Calculated properties

Calculations on Si3 Ta4 W1 [I4/mcm] with r2SCAN yield a shear modulus G of 134 GPa and a Young's modulus of 339 GPa. Calculations on Mg4SiN4 [Cmcm] with TASK yield a theoretical VBM–CBM gap of 3.78 eV. Calculations on magnesium chromite [Fd-3m] (temperature: 600) with r2SCAN+U yield a relative weight of four-phonon processes in the scattering of heat-conducting phonons at 600 K (r2SCAN+U Boltzmann transport) of 7.0 % and a thermal-conductivity-weighted median phonon mean free path Λ_50 at 600 K (Boltzmann transport, r2SCAN with Hubbard U) of 88.4 nm. Calculations on Be5 Po1 Te4 [I-4m2] with r2SCAN+rVV10 yield a mass per unit volume of 5.55 g/cc, an E_compound − E_competing phases of 3 meV per atom and a cohesive energy (E_coh) of 3.58 eV/atom. Calculations on AgAuInGaTe3Se [P1] with HSE06 yield a theoretical VBM–CBM gap of 0.94 eV. With r2SCAN, we obtain for Ag1 Li1 Sb2 Se4 [P21/m] a ΔE_f of -0.47 eV/atom. Calculations on Al1 Na1 Sn5 [P21] with Boltzmann equation in r2SCAN+rVV10 yield a fractional contribution of intermode tunnelling to κ_ph at T = 300 K from the phonon Boltzmann equation in r2SCAN of 8.04 %, an anisotropy factor κ_lat(max)/κ_lat(min) at T = 300 K from the BTE with the r2SCAN meta-GGA of 1.21, a lowest directional κ_L at 300 K (r2SCAN, phonon BTE) of 1.19 W/(m K), a mean relative spectral width of the phonon modes at 300 K from Boltzmann transport theory at the r²SCAN level of 4.48 % and a directionally averaged lattice thermal conductivity κ_L at 300 K from the r2SCAN phonon BTE of 1.33 W/(m K). With HSE06, we obtain for Al1 Ge1 K2 Na1 S5 [P1] a theoretical VBM–CBM gap of 3.67 eV.